Simulation summary

When Mn3S2Se in P6_3mc is calculated with DFT (PBEsol), the heat of formation is -0.32 eV/atom.
We ran vdW-DF-cx on PtZrS3Se in Pm and found that its heat of formation is -1.06 eV/atom.
We ran PET-MAD-S 1.6+D3(BJ) (machine-learned potential) on GeSbSe in C2/m and found that its heat of formation is -0.11 eV/atom.
We ran MACE-MPA-0 (machine-learned potential) on AuAgIr4Y6 in I4/mmm and found that its heat of formation is -0.75 eV/atom.
We ran PET-OMat-S (machine-learned potential) on AlIrNbLi in P-42m and found that its heat of formation is -0.55 eV/atom.
When Mn2YGeSi in I4mm is calculated with DFT (LDA), the heat of formation is -0.57 eV/atom.
When Fe2Ti2Zr2As3 in Imm2 is calculated with SevenNet-l3i5 (machine-learned potential) (remark: doubtful: it relaxed to a cell whose proportions differ from the given one's by over 8%), the heat of formation is -0.78 eV/atom.
When CdHfSi2O7 in C2 is calculated with hybrid DFT (HSE06) (remark: doubtful: it includes the strain energy of another functional's geometry), the heat of formation is -2.88 eV/atom.
When Al2Cu3Co in P4mm is calculated with optB88-vdW (remark: doubtful: it includes the strain energy of another functional's geometry), the heat of formation is -0.17 eV/atom.
When Pd9Co2Mg in I4/mmm is calculated with PET-OMat-S (machine-learned potential), the heat of formation is -0.13 eV/atom.
We ran SevenNet-0 (machine-learned potential) on Cd6Pb2S7Se in P3m1 and found that its heat of formation is -0.58 eV/atom.
We ran DFT (r2SCAN) on Ga4Pd3AuSr2 in P-4m2 and found that its heat of formation is -0.72 eV/atom.